chemisorbed oxygen on Cu/Tc(0001) capped with one monolayer of Tc by HSE06 (VASP, free layers: 2, layers: 4) -> O adsorption energy at 1/4 ML -3.76 eV, change in work function at 1/4 ML -0.09 eV
oxygen adsorbed on W(110) after dosing 4.6 L O2 at 300 K by BEEF-vdW (VASP, hop ceiling: 0.2, runs: 64) -> adsorption energy of the last O atoms -3.60 eV, mean O adsorption energy -3.83 eV
Mg hopping along O-Sn(for Si⁴⁺)-O at a Si(110)/SiO2 interface, model B (around 23: Si-O-Si 139° and 128°) by r2SCAN (VASP, relaxed, arrangements: 3, cutoff ev: 650, force limit: 0.01) -> formation energy relative to the atom in crystalline Si -5.27 eV
O2 on O-precovered Pd(111) (θO = 3/8 ML, O away from the pair) by BEEF-vdW (Quantum ESPRESSO) -> O2 dissociation barrier 0.61 eV, O2 dissociative adsorption energy -0.19 eV, work function before O2 arrives 6.36 eV
Si hopping along O-Si⁴⁺-O at a Si(001)/SiO2 interface, model B (around 1: Si-O-Si 123° and 150°) at -0.1% strain by r2SCAN (VASP, relaxed, arrangements: 3, test path: True) -> migration barrier 0.15 eV
sample 2 of the a-Ti0.62(Si,Ge)0.38/Si0.5Ge0.5 contact stack with As in place of Si in the amorphous layer (site 4, coordination shell of 5 Ti, 1 Ge and 2 Si) by r²SCAN -> volume added by the dopant 6.04 Å³, energy left once the dopant is taken out -0.036 eV, volume change left once the dopant is taken out, in size 1.6 Å³
P for Si in plane 2 (site 2, with 1 Zr and 4 Si as neighbours) at a contact of amorphous Zr0.50Si0.50 on Si, sample 2 by r²SCAN -> volume added by the dopant -3.03 Å³, energy left once the dopant is taken out 0.00077 eV, volume change left once the dopant is taken out, in size 0.032 Å³
S hopping along Ge(for Si⁰)-Si²⁺-O at a Si(111)/SiO2 interface, model C (entry 45: Si-Si 2.42 Å, Si-O-Si 139°) by r2SCAN (VASP, on a learned potential's structure) -> formation energy relative to the atom in crystalline Si -2.52 eV, energy change in the hop 2.51 eV, migration barrier 3.55 eV
a (10-13) grain boundary in Ru with O for its roomy atom by r²SCAN -> excess volume 0.783 Å, specific resistance 0.747 fΩ m²
S jump via Si3+–O–Si4+ in Si(110)–SiO2 interface model C (crossing site 12, ∠Si–O–Si = 136°, strain ε = -0.1%) by HSE06 (VASP, on relaxed structures, force limit: 0.015) -> migration barrier 0.88 eV
Se-for-Si substitution at plane 1, site 1 (4-fold coordinated by Si) in a-Ni0.50Si0.50-on-Si contact sample 3 by r2SCAN (our DFT code, on VASP's structure, k points: 4) -> segregation energy from the bulk -1.58 eV, shift of the electron barrier -0.590 eV
Σ3 (110) twist boundary in copper with oxygen replacing the host atom at the compressed site by LDA (CP2K, on a learned potential's structure, grid ry: 600, mesh ang: 28, transmission mesh ang: 130) -> specific resistance 0.586 fΩ m²
Ge hopping along O-Si⁴⁺-O at a Si(110)/SiO2 interface, model D (around 20: Si-O-Si 140° and 144°) by HSE06 (VASP, on relaxed structures, arrangements: 6, force limit: 0.02) -> formation energy relative to the atom in crystalline Si 4.63 eV
Sb-for-Si substitution at plane 3, site 4 (4-fold coordinated by Si) in a-Ti0.50Si0.50-on-Si contact sample 14 by HSE06 (VASP, unrelaxed, k points: 2, spin orbit: False) -> segregation energy from the bulk -0.7 eV, shift of the electron barrier -0.350 eV
Sb for Si in plane 5 (site 3, with 4 Si as neighbours) at a contact of amorphous Ni0.50Si0.50 on Si, sample 4 by r2SCAN (VASP, unrelaxed, k points: 4, spin orbit: False) -> segregation energy from the bulk -0.49 eV, shift of the electron barrier -1.359 eV
Sb hop via Si³⁺-O-Si⁴⁺ at the Si(110)–SiO2 interface (model A, crossing site 19, ∠Si-O-Si = 143°, ε = -1.2%) by HSE06 (VASP, on relaxed structures, arrangements: 3, test path: True) -> migration barrier 0.2 eV
Ru(10-13) GB with C_i at site 1 by LDA (VASP, on a learned potential's structure, mesh ang: 32) -> segregation energy per defect -1.28 eV
substitutional B on Si site 1 (3 Hf and 3 Si neighbors) in the film of the amorphous Hf0.50Si0.50/Si contact (sample 4) by HSE06 + SOC -> segregation energy from the bulk -0.93 eV, shift of the electron barrier -0.120 eV
O2 on O(3/4 ML)/Mo(1 ML)/W(110) by the mean of r2SCAN and BEEF-vdW -> O2 dissociation barrier 0.00 eV, O2 dissociative adsorption energy -6.83 eV, work function before O2 arrives 6.04 eV
O hopping along O-Si⁴⁺-O in amorphous SiO2, model A (around 123: Si-O-Si 155° and 147°) at +0.1% strain by r2SCAN (VASP, on a learned potential's structure) -> migration barrier 1.65 eV
elementary He diffusion step along the O–Si⁴⁺–O linkage around site 20 (θ(Si–O–Si) = 137°, 133°) at the model C Si(110)–SiO2 interface by HSE -> formation energy relative to the atom in crystalline Si -1.24 eV
O/Ir/Ru/Ir(111) at +2% strain by r2SCAN (VASP, spin orbit: False) -> O adsorption energy at 1/4 ML -1.41 eV, upright O vibration at 1/4 ML 462 cm⁻¹
oxygen on Mo(110), after 99 L of O2 at 450 K by r2SCAN (VASP, runs: 64) -> adsorption energy of the last O atoms -3.79 eV, mean O adsorption energy -4.10 eV
B-for-Si substitution at plane 3, site 1 (4-fold coordinated by Si) in a-Ni0.50Si0.50-on-Si contact sample 4 by a tunnelling model on HSE06 + SOC -> log10 of the contact resistivity in Ω cm² -9.43
Si⁰–Si²⁺–O diffusion pathway for arsenic at the interface between (110) silicon and SiO2 (model A, entry 40: Si–Si = 2.33 Å, Si–O–Si = 145°) subjected to -1.2% strain by HSE -> energy change in the hop -1.14 eV
O-doped Ir Σ3(112) grain boundary (interstitial site 2) by r2SCAN (our DFT code, on a learned potential's structure) -> specific resistance 0.743 fΩ m²
chemisorbed oxygen on Os(0001) with +2% lattice strain by the mean of r2SCAN and BEEF-vdW -> O adsorption energy from 1/2 to 1 ML -1.60 eV, energy of swapping the top two layers under oxygen 0.00 eV/atom
insertion of AlF into the H3Si–F bond by CCSD(T) at the basis limit -> binding energy of the complex 12.02 kJ/mol, insertion barrier 73.31 kJ/mol, reaction energy -115.59 kJ/mol
Se in a void on the film side of the a-Hf0.50Si0.50/Si interface (sample 4, site 3, coordinated by 2 Hf and 5 Si) by r2SCAN (VASP, relaxed, force limit: 0.01, spin orbit: False) -> segregation energy from the bulk -0.37 eV, shift of the electron barrier -0.036 eV, volume added by the dopant 13.4 Å³
a-Ti0.50(Si,Ge)0.50/Si0.5Ge0.5 contact sample no. 10 with P_Ge at film site no. 11 (6 Ti + 2 Si coordination) by r2SCAN (VASP, relaxed) -> segregation energy from the bulk -1.46 eV, shift of the electron barrier -0.011 eV, volume added by the dopant -3.52 Å³
a Σ11(113) grain boundary in Rh with B in hole 1 and H in hole 2 by LDA (CP2K, on a learned potential's structure, mesh ang: 28, transmission mesh ang: 130) -> specific resistance 0.438 fΩ m²
W Σ5(310) grain boundary with B at interstitial site 1 by r²SCAN -> segregation energy per defect -4.60 eV, boundary energy -2.24 J/m², excess volume 0.452 Å, specific resistance 2.209 fΩ m²